First-principles data

* Mg2PdZn5 (space group I4/mmm): DFT (r2SCAN) colour CIELAB (L*) 91, colour CIELAB (a*) 1, colour CIELAB (b*) 3, colour CIELAB (C*) 3
* CaBi₂TeO₈ (space group Cmmm): DFT (r2SCAN) colour CIELAB (L*) 47, colour CIELAB (a*) 2, colour CIELAB (b*) -9, colour CIELAB (C*) 9
* Sc-Pd-Zn-Al compound Sc₄Pd₂ZnAl (space group R3̄m): DFT (r2SCAN) colour CIELAB (L*) 67, colour CIELAB (a*) 4, colour CIELAB (b*) -2, colour CIELAB (C*) 4
* platinum silver boride Pt₃AgB (space group Imm2): DFT (r2SCAN) colour CIELAB (L*) 80, colour CIELAB (a*) 0.00, colour CIELAB (b*) 8, colour CIELAB (C*) 8